DFT results

With HSE06, we obtain for CsAg2Cl2I [P21/m, no. 11] a calculated energy gap of 3.49 eV.
Calculations on W3MoSe6Te2 [Pm, no. 6] with PBE yield a harmonic mean of the directional hole effective masses of 1.037 mₑ.
With PBE, we obtain for the (010) surface of Si2N2O [Cmc21] (5.5 Å film) a calculated energy gap of 2.57 eV.
With r2SCAN+D3(BJ), we obtain for a sheet of CuSnO2 [P4mm] (3 layers) (remark: doubtful) a workfunction of 5.25 eV.
Calculations on a sheet of In6Se5S [Cm] (1 layer) with rev-vdW-DF2 yield a calculated energy gap of 1.52 eV.
Calculations on ZrSn3Se8 [P-3m1, no. 164] with optB88-vdW (remark: without LO-TO splitting) yield a highest Γ-point phonon frequency of 230 cm⁻¹.
With r²SCAN, we obtain for YScInN3(110) [I4mm, no. 107] (9.4 Å film) an electron affinity (EA) of 2.57 eV.
Calculations on indium monobismuthide(100) [P4/nmm, no. 129] (9.9 Å film) with PBEsol (remark: doubtful: it includes the strain energy of another functional's geometry) yield an E_surf of 0.48 J/m².